With DFT (PBEsol), we obtain for La2ZnGa (space group Pmm2, No. 25) a ν_VRH of 0.310, a polycrystalline longitudinal sound velocity of 3.140 km/s, a polycrystalline shear wave velocity of 1.647 km/s and a Debye temperature from elastic wave velocities of 189.0 K.

Calculations on ScTiAl4 (space group F-43m, No. 216) with DFT (PBEsol) yield a ν_VRH of 0.173, a polycrystalline longitudinal sound velocity of 8.146 km/s, a polycrystalline shear wave velocity of 5.124 km/s and a Debye temperature from elastic wave velocities of 656.8 K.

With DFT (PBEsol), we obtain for Y2PdGa (space group Amm2, No. 38) a ν_VRH of 0.354, a polycrystalline longitudinal sound velocity of 4.128 km/s, a polycrystalline shear wave velocity of 1.961 km/s and a Debye temperature from elastic wave velocities of 233.4 K.

With GAM, we obtain for NbOsAs (space group F-43m, No. 216) a ν_VRH of 0.330, a polycrystalline longitudinal sound velocity of 4.965 km/s, a polycrystalline shear wave velocity of 2.504 km/s and a Debye temperature from elastic wave velocities of 320.4 K.

Calculations on V2Ru2PtAu3 (space group Fmmm, No. 69) with DFT (PBEsol) yield a ν_VRH of 0.304, a polycrystalline longitudinal sound velocity of 4.957 km/s, a polycrystalline shear wave velocity of 2.630 km/s and a Debye temperature from elastic wave velocities of 356.9 K.

Calculations on MgLu3N (space group Pm-3m) with DFT (PBEsol) yield a ν_VRH of 0.247, a polycrystalline longitudinal sound velocity of 4.108 km/s, a polycrystalline shear wave velocity of 2.381 km/s and a Debye temperature from elastic wave velocities of 286.9 K.

Calculations on AuCu3 (space group Pmmm, No. 47) with DFT (PBEsol) yield a ν_VRH of 0.370, a polycrystalline longitudinal sound velocity of 4.317 km/s, a polycrystalline shear wave velocity of 1.963 km/s and a Debye temperature from elastic wave velocities of 281.3 K. Experiment gives AuCu3 (ordered L1_2, Pm-3m) a Debye temperature of 285 K (calorimetric).

Calculations on HfRuNiZn (space group Pmmm, No. 47) with DFT (PBEsol) yield a ν_VRH of 0.317, a polycrystalline longitudinal sound velocity of 4.980 km/s, a polycrystalline shear wave velocity of 2.578 km/s and a Debye temperature from elastic wave velocities of 356.1 K.

Calculations on Ba2SrSeO6 (space group Fm-3m) with DFT (PBEsol) yield a ν_VRH of 0.291, a polycrystalline longitudinal sound velocity of 5.590 km/s, a polycrystalline shear wave velocity of 3.036 km/s and a Debye temperature from elastic wave velocities of 413.4 K.

With MACE-MPA-0 (machine-learned potential), we obtain for Y4O (space group Pm-3m) a ν_VRH of 0.229.

Calculations on MgGa5O8 (space group F-43m, No. 216) with DFT (PBEsol) yield a ν_VRH of 0.333, a polycrystalline longitudinal sound velocity of 6.849 km/s, a polycrystalline shear wave velocity of 3.424 km/s and a Debye temperature from elastic wave velocities of 518.8 K.

Calculations on CoNiZnSn (space group F-43m, No. 216) with DFT (PBEsol) yield a ν_VRH of 0.416.

With r2SCAN meta-GGA, we obtain for CuHf3N4 (space group Pm-3m, No. 221) a ν_VRH of 0.263, a polycrystalline longitudinal sound velocity of 6.279 km/s, a polycrystalline shear wave velocity of 3.561 km/s and a Debye temperature from elastic wave velocities of 528.2 K.

With DFT (PBEsol), we obtain for MgZr3As (space group Pm-3m, No. 221) a ν_VRH of 0.306, a polycrystalline longitudinal sound velocity of 5.430 km/s, a polycrystalline shear wave velocity of 2.870 km/s and a Debye temperature from elastic wave velocities of 327.2 K.

With DFT (PBEsol), we obtain for VWNbRu (space group F-43m, No. 216) a ν_VRH of 0.304, a polycrystalline longitudinal sound velocity of 5.897 km/s, a polycrystalline shear wave velocity of 3.129 km/s and a Debye temperature from elastic wave velocities of 424.2 K.

With r2SCAN meta-GGA, we obtain for double perovskite Ba2ScSbO6 a ν_VRH of 0.232, a polycrystalline longitudinal sound velocity of 6.731 km/s, a polycrystalline shear wave velocity of 3.976 km/s and a Debye temperature from elastic wave velocities of 545.0 K.